Simulation summary

* O(2×1)/Mo(110) with threefold-hollow adsorption at θ_O = 0.5, surface Mo atom (bonded to 2 O and 10 Mo, and to N of the adsorbate; 1.0 Å below the adsorbate-free surface's top heavy atom) beside reacted HfCp(NMe2)3 (split into C9H17HfN2 (on Mo and O) and C2H6N (on Mo)), surface concentration Γ = 0.89 nm⁻²: PBEsol ΔSCF on r2SCAN+rVV10 geometries (remark: its lab check passed, but had no case like this; other products may be lower) Mo 3d5/2 BE (vs. EF, one-point calibration to experiment) 228.36 eV, EB(Mo 3d5/2) − EB(substrate Mo 3d5/2) 0.47 eV